DFT results

With PBE, we obtain for a 2D slab of Zr₂P₂ClBr (under an in-plane biaxial strain of +1%) a calculated band gap of 0.25 eV.
Calculations on a 2D slab of MoS₂ (+1.6% in-plane uniaxial strain perpendicular to the shortest lattice vector, other dimensions fixed) with PBE yield a calculated band gap of 1.47 eV.
With LDA, we obtain for trigonal Sn₃SiC₂ (P3m1, trigonal) (external pressure of 4 GPa) a calculated band gap of 0.00 eV.
With LDA, we obtain for tetragonal CoGa₃ (P4₂/mnm, tetragonal) a calculated band gap of 0.00 eV. In the lab, it shows a band gap of 0 eV (tetragonal, a metal, no gap).
With PBE, we obtain for monoclinic BaSb₂ (P2₁/m, monoclinic) (+2.4% strain applied along the [001] axis) a calculated band gap of 0.00 eV.
Calculations on tetragonal BaPd₂Sb₂ (P4/mmm, tetragonal) (at the lattice parameters of BaPd₂As₂) with vdW-DF-C09 yield a calculated band gap of 0.00 eV.
With LDA, we obtain for rhombohedral InAlPAs (R3m, rhombohedral) (under biaxial strain of +2% in the (10-10) plane) a calculated band gap of 0.45 eV.
With PBE, we obtain for monoclinic Si₆CSn₅ (Cm, monoclinic) (-2.4% strain applied along the [100] axis) a calculated band gap of 0.00 eV.
With PBE+D3(BJ), we obtain for trigonal InGa₂AlSe₄ (P3m1, trigonal) (under biaxial strain of -2% in the (0001) plane) a calculated band gap of 1.00 eV.
Calculations on In3Al2Sb5 (I-4m2) with PBE yield a calculated band gap of 0.30 eV.
With PBEsol, we obtain for a 2D slab of VWS₂Se₂ (uniaxial ΔL/L0 = +4% along the in-plane direction orthogonal to a shortest lattice vector) a calculated band gap of 0.00 eV.
Calculations on α-quartz SiO2 (P3221) with MS2 yield a calculated band gap of 6.12 eV. Experimentally, SiO2 (P3221) has a band gap of 9.0 eV (quartz, approximate).